| formula | case | theory | remark | result |
|---|---|---|---|---|
| ScF3(100) at its fivefold site | reaction Sc(CH3)2* + F* + CH4(g) → Sc(CH3)3* + HF(g) at a top Sc atom (originally bonded to 5 F), 1.62 nm² surface cell | RPBE//r²SCAN+rVV10 | not checked against measurements | ligand uptake energy (negative = exothermic) 2.92 eV |
| unsupported 8-cation-layer Hf0.5Zr0.5O2 (100) slab cleaved from the antipolar Pbca phase | indices defined for lattice constants 10.0, 5.2, 5.1 Å, hafnium and zirconium occupying alternate planes, nothing adsorbed | one-shot HSE06 on r²SCAN+rVV10 orbitals and geometries | not checked against measurements; the k-mesh can miss a band edge | bulk-referenced electron affinity (average of the two surfaces) 2.87 eV |
| gas-phase dissociative ionization e⁻ + SnH2(OMe)2 → SnH2(OMe) + OCH3⁺ (rearranged) + 2 e⁻ | - | PBE0-D3(BJ)//ωB97X-D3(BJ) | not checked against measurements | minimum energy thermochemically required for the reaction at 0 K 10.49 eV |
| beta-Ga2O3 | native gallium interstitial paired with carbon incorporated on the oxygen sublattice, charge +3, on the Ga site with 4 O at 1.84 to 1.87 Å and the O site with 3 Ga at 1.84 to 1.94 Å, atom: O with 1 C at 1.56 Å and 3 Ga at 1.98 to 2.17 Å, 1.6 Å from the defect | DFT (r2SCAN) | - | ground-state q_Bader(O) -1.16 e; change in O Bader charge relative to the perfect crystal 0.14 e |